Computed values

[r2SCAN] orthorhombic MnWCoNi in Fmmm, -0.75% biaxial strain in the (001) plane: density of states at the Fermi level = 1.107 states/eV per atom, energy relative to the unstrained cell = 2.681 meV/atom, mean in-plane stress, positive in tension = -4.733 GPa
[SCAN] orthorhombic RuNbO₄ in Cmmm: density of states at the Fermi level = 0.477 states/eV per atom, spin polarisation near the Fermi level = -70.94 %, largest spin moment on one atom = 0.818 μB
[r2SCAN] rhombohedral SbBPAs in R3m: density of states at the Fermi level = 0.156 states/eV per atom, mean Fermi velocity = 5.412 10⁵ m/s
[rSCAN] antiperovskite Ni₃InN (remark: doubtful): density of states at the Fermi level = 0.331 states/eV per atom
[PBEsol] cubic AuMn in Pm-3m, on the lattice of VMn: density of states at the Fermi level = 1.121 states/eV per atom, mean Fermi velocity = 3.594 10⁵ m/s, spin polarisation near the Fermi level = -56.95 %, elastic constant C11 = 407.6 GPa, elastic constant C12 = 470.5 GPa, elastic constant C44 = 226.7 GPa
[PBE+D3(BJ)] trigonal NbMoSe₃S in P3m1: density of states at the Fermi level = 0.507 states/eV per atom
[rev-vdW-DF2] trigonal Ti₂SeTe₃ in P3m1, on the lattice of Mo2SeTe3: density of states at the Fermi level = 0.582 states/eV per atom, elastic constant C11 = 54.32 GPa, elastic constant C12 = 76.90 GPa, elastic constant C13 = 18.55 GPa, elastic constant C33 = 53.84 GPa, elastic constant C44 = 6.83 GPa
[rev-vdW-DF2] orthorhombic SnZnTe₂ in Pmmn, at 4 GPa: density of states at the Fermi level = 0.344 states/eV per atom
[PBE] tetragonal ScAg₄ in I4/m: density of states at the Fermi level = 0.362 states/eV per atom
[optB86b-vdW] VReTe4 in P-6m2, at 3 GPa (remark: doubtful): density of states at the Fermi level = 0.805 states/eV per atom
[TPSS] PbSiGe2 in P3m1, at 3 GPa: density of states at the Fermi level = 0.208 states/eV per atom, mean Fermi velocity = 4.572 10⁵ m/s
[LDA] trigonal Ta₂NbC₃ in P-3m1: density of states at the Fermi level = 0.290 states/eV per atom
[PBE] monoclinic Nb₂S₅ in C2/m: density of states at the Fermi level = 0.025 states/eV per atom, shear modulus (Hill average) = 12.03 GPa, Young's modulus (Hill average) = 31.39 GPa
[optB88-vdW] CoPtPdZn in Pmm2, +2% biaxial strain in the (100) plane: density of states at the Fermi level = 0.978 states/eV per atom, mean Fermi velocity = 2.570 10⁵ m/s, spin polarisation near the Fermi level = -70.95 %, largest spin moment on one atom = 1.910 μB
[vdW-DF-cx] hexagonal tungsten mononitride (WN) in P6₃/mmc: density of states at the Fermi level = 0.305 states/eV per atom
[PW91] Cr3Si-type Nb₃Si (remark: doubtful): density of states at the Fermi level = 1.382 states/eV per atom
[LDA] PtSeTe in P3m1, at 2 GPa: density of states at the Fermi level = 0.358 states/eV per atom, mean Fermi velocity = 5.271 10⁵ m/s
[PBE] CoPdCuIn in F-43m, at 4 GPa: density of states at the Fermi level = 1.628 states/eV per atom, mean Fermi velocity = 1.705 10⁵ m/s, spin polarisation near the Fermi level = -78.21 %, largest spin moment on one atom = 1.480 μB
[LDA] orthorhombic CuSnAlAs₂ in Pmmm (remark: doubtful): density of states at the Fermi level = 0.455 states/eV per atom
[revPBE] rock salt hafnium monocarbide in Fm-3m: density of states at the Fermi level = 0.147 states/eV per atom
[PBE+D3(BJ)] tetragonal PdPbBi in I4mm, +1.5% biaxial strain in the (001) plane: density of states at the Fermi level = 0.429 states/eV per atom, mean Fermi velocity = 8.534 10⁵ m/s, energy relative to the unstrained cell = 3.578 meV/atom, mean in-plane stress, positive in tension = 1.562 GPa
[vdW-DF-cx] tetragonal CdAuSb in P4/nmm, at 1 GPa: density of states at the Fermi level = 0.268 states/eV per atom
[RPBE+SOC] cubic germanium antimonide (GeSb) in Fm-3m, +1% biaxial strain in the (001) plane (remark: doubtful): density of states at the Fermi level = 0.553 states/eV per atom
[r2SCAN] hexagonal hafnium mononitride (HfN) in P6₃/mmc, +1% biaxial strain in the (0001) plane, other dimensions held: density of states at the Fermi level = 0.256 states/eV per atom